Simulation summary

DFT-PBEsol predicts that the band of the skeletal bend at C bonded to Mo and O (mixed with the skeletal bend at Mo bonded to five C and O; skeletal bend at O bonded to C and Hf; the 3rd highest in wavenumber of 3 such; 4 modes per cell) at the reacting site after the step Mo(CO)6 → Mo(CO)5* + CO on hydroxylated m-HfO2(-111) surface (OH coverage: 2.3 nm⁻² terminal, 2.3 nm⁻² bridging) (1.3 nm² cell) (remark: such values missed their lab check in r2SCAN+rVV10; the product may have lower forms) has an intensity-weighted centroid of the harmonic frequencies of 383 cm^-1.
r²SCAN+rVV10 predicts that the band of the Si-H stretch of SiH bonded to three Si (2 modes per cell) at the reacting site before the step SiH2CH3* → SiH* + CH4(g) (at two bonded surface atoms (Si-SiH2CH3 and Si-H)) on otherwise H-covered Si(110) (1.3 nm² cell) has an intensity-weighted centroid of the harmonic frequencies of 2153 cm^-1, an anharmonic vibrational frequency in the Morse approximation of 2073 cm^-1 and a ν̃_harm with H replaced by ²H of 1548 cm^-1.
rev-vdW-DF2 predicts that the band of the rock of CH3 bonded to Si (mixed with the antisymmetric Si-C stretch of CH3 bonded to Si; the 3rd highest in wavenumber of 3 such; 3 modes per cell) at the reacting site after the step O-H* + SiMe3(OEt) → O-SiMe3* + EtOH on amorphous SiO2 surface carrying 4.1 × 10¹⁴ OH/cm² (1.5 nm² cell) (remark: such values missed their lab check in r2SCAN+rVV10; one small patch, and a learned potential made the glass; the product may have lower forms) has an intensity-weighted centroid of the harmonic frequencies of 678 cm^-1.
r²SCAN+rVV10 gives a gain peak (mostly the N-H stretch of hydrogen-bonded NH bonded to two Si) in the infrared difference spectrum (after less before, reacting groups only, field normal to the surface, 20 cm-1 line width) of the step N-H* + SiMe2(NMe2)2 → N-SiMe(NMe2)2* + CH4 on β-Si3N4(0001) with 6.0 NH2/nm² and 6.0 NH/nm² (1.5 nm² cell) (remark: such values missed their lab check in r2SCAN+rVV10; the product may have lower forms) a wave number (harmonic) of 3344 cm^-1.